Computed values

NbPt2Si3 (Pmc21), neutral Nb antisite on the Pt site (5-fold site), 24-atom cell
functional: DFT-LDA
mean outward displacement of first-shell atoms from the defect site: 0.093 angstrom
maximum atomic displacement in the host lattice: 0.170 angstrom

Sc2In2AlN5 (Imm2), neutral Sc antisite on the In site (site 2 of 2), 30-atom cell
functional: GGA-PBEsol
mean outward displacement of first-shell atoms from the defect site: -0.054 angstrom
maximum atomic displacement in the host lattice: 0.079 angstrom

SrCaF4 (P4/mmm), neutral Sr monovacancy, 48-atom cell
functional: GGA-PBEsol
mean outward displacement of first-shell atoms from the defect site: 0.121 angstrom
maximum atomic displacement in the host lattice: 0.139 angstrom

SnSi3 (P3m1), neutral Si monovacancy (next to 1 Si and 3 Sn), 36-atom cell
functional: r²SCAN
mean outward displacement of first-shell atoms from the defect site: -0.301 angstrom
maximum atomic displacement in the host lattice: 0.402 angstrom

HfZr3O8 (I-42m), neutral Hf antisite on the Zr site (site 2 of 2), 24-atom cell
functional: GGA-PBEsol
mean outward displacement of first-shell atoms from the defect site: 0.007 angstrom
maximum atomic displacement in the host lattice: 0.023 angstrom

TiVO3 (R3c), neutral Ti antisite on the vanadium site, 40-atom cell
functional: DFT-LDA
mean outward displacement of first-shell atoms from the defect site: 0.003 angstrom
maximum atomic displacement in the host lattice: 0.057 angstrom

Cd2HgSeTe2 (P3m1), neutral Cd antisite on the Hg site, 24-atom cell
functional: GGA-PBEsol
mean outward displacement of first-shell atoms from the defect site: -0.006 angstrom
maximum atomic displacement in the host lattice: 0.008 angstrom

cubic perovskite rubidium magnesium fluoride (Pm-3m), neutral Rb monovacancy, 35-atom cell
functional: GGA-PBE
mean outward displacement of first-shell atoms from the defect site: 0.041 angstrom
maximum atomic displacement in the host lattice: 0.050 angstrom